Crystal  Space group  Case  Functional  Calculated VBM–CBM gap [eV]
Bi2 Fe1  I4/mcm  (101) facet, 8.7 Å thick film  HSE06  0.00
Cu1 Ge1 Zr1  P4/nmm  (001) facet, 20.0 Å thick film  HSE06  0.00
S3 Zr2  C2/m  (010) facet, 10.7 Å thick film  r2SCAN+SOC  0.00
Sr4NiPd3In4  Pm  -  r²SCAN  0.00